Simulation summary

[DFT-PBEsol] bare Ge(001) slab with the (2×1) reconstruction, band of the wag of SiH2 bonded to Ge and Si (mixed with the twist of SiH2 bonded to Ge and Si; one mode per cell) at the reacting site after the step Si2H6(g) → Si2H5* + H* (at neighbouring atoms of two dimers in one row (bare Ge and bare Ge)), cell area 2.6 nm² (remark: the product may have lower forms): harmonic wavenumber = 624 cm-1
[r2SCAN+rVV10] tetragonal (P42/nmc) ZrO2 with Ge on 3.12% of the cation sites, stress-free, one quasi-random Zr31GeO64 cell (remark: not checked against measurements): Hill bulk modulus = 193 GPa, Hill shear modulus = 74 GPa
[DFT (r2SCAN)] Ge (Fd-3m) with Sb on 1.56% of the Ge sites (6.8×10²⁰ cm⁻³), periodic array of neutral dopants, at the undoped r2SCAN lattice, no spin-orbit coupling, conduction band edge taken at L (remark: the same calculation in HSE06 missed its lab check; the band edge that is followed isn't the host's outermost in this method): calculated change in the band gap on doping (between the host-like band edges) = 0.000 eV
[HISS] V_N near the interfaces of Si3N4 on polar-terminated Al0.25Ga0.75N, d = 0.8 Å from interface 2 into Al0.25Ga0.75N, (000-1) N-face of Al0.25Ga0.75N abutting Si3N4, NN: 3 Ga + 1 Si (remark: one site in one model; one charge is only metastable; the same calculation in HSE06 missed its lab check): transition level above valence band of Al0.25Ga0.75N (-1/-2) = 4.61 eV
[ωB97M-V without VV10//ωB97X-D3(BJ)] gaseous ClCO, name: chloroformyl radical (remark: not checked against measurements): mean static electronic polarizability = 4.68 Å³
[a collision-limit estimate on ωB97M-V//PBE0-D3(BJ)] gas-phase reaction Mg(SMe)2 → Mg(SMe) + SMe (remark: not checked against measurements): log10 of an upper bound on the high-pressure rate constant in s⁻¹ (200 °C) = -16.5, log10 of an upper bound on the high-pressure rate constant in s⁻¹ (300 °C) = -10.4, log10 of an upper bound on the high-pressure rate constant in s⁻¹ (400 °C) = -6.1
[r2SCAN + spin-orbit coupling] B2 AlPd, r²SCAN geometry: product ρλ of resistivity and mean free path (constant mean free path) = 8.16 ×10⁻¹⁶ Ω m²
[PBEsol ΔSCF on r2SCAN geometries] zinc-blende AsGa (space group F-43m), Zr_Ga, charge +1, atom: As with 3 Ga at 2.48 Å and 1 Zr at 2.60 Å, 2.6 Å from the defect (remark: such values missed their lab check; one k-point can split like atoms by about 0.3 eV): core-level As 3d binding-energy shift (relative to the perfect crystal) = 0.07 eV
[PBE0-D3(BJ)//ωB97X-D3(BJ)] the gas-phase ion-pair formation e⁻ + CoO(OH)2 → CoO(OH)⁺ + OH⁻ + e⁻ (remark: not checked against measurements; a ground state's spin is unsure): thermochemical threshold energy at 0 K = 10.90 eV
[DFT (r2SCAN)] Dy2O3 (space group Ia-3), Hf_Dy, substitutional site 8a, coordination number 6 with O ligands, mean bond length at the site 2.28 Å: Bader charge of the Hf atom (defect charge +1) = 2.70 e, Bader charge of the Hf atom (defect charge -1) = 2.02 e
[DLPNO-CCSD(T)/CBS//B3LYP-D4 plus ωB97M-V/SMD solvation] Si nitride Si-N scission by HF (Si(NH2)3-NHSiH3 cluster, aqueous phase), associative attack at 1 molar etchant, with 3 more water molecules included explicitly (remark: this method missed its lab check): Gibbs energy of the reactant complex relative to the separated reactants (25 °C) = 8.8 kJ/mol, Gibbs energy of the first transition state relative to the separated reactants (Si-F forms, 25 °C) = 13.8 kJ/mol, Gibbs energy of the first intermediate relative to the separated reactants (adduct, 25 °C) = -48.6 kJ/mol, Gibbs energy of the second intermediate relative to the separated reactants (adduct, 25 °C) = 13.6 kJ/mol, Gibbs energy of the third transition state relative to the separated reactants (H transfer, 25 °C) = 17.4 kJ/mol, Gibbs energy of the third intermediate relative to the separated reactants (adduct, 25 °C) = -4.7 kJ/mol
[r2SCAN+rVV10] otherwise H-terminated 4H-SiC(000-1), reaction NH2* → NH* + H* (decomposition of an adsorbed fragment; the group's H moves to a surface C atom that is two bonds from its site) at two neighbouring top atoms (C-NH2 and bare C), 0.98 nm² surface cell: Bader charge of the reacting C atom at the transition state = -2.44 e, Bader charge of the reacting N atom at the transition state = -0.93 e, Bader charge of the reacting H atom at the transition state = 0.31 e